Simulation summary

With PBEsol, we obtain for a LiAlS2(11-20) slab (#156) (5.6 Å film) an ionisation energy of 6.3 eV.

With PBE, we obtain for Mo3SiC4 (#215) a volume per atom of 12 A^3/atom.

Calculations on Li2NbVF6 (R3) with r2SCAN (remark: doubtful) yield an electron effective mass m* of 7.71 m_0.

With PBEsol, we obtain for ordered CoGe0.5Si0.5 (#4) a minimum nearest-neighbour distance of 2.311 angstrom.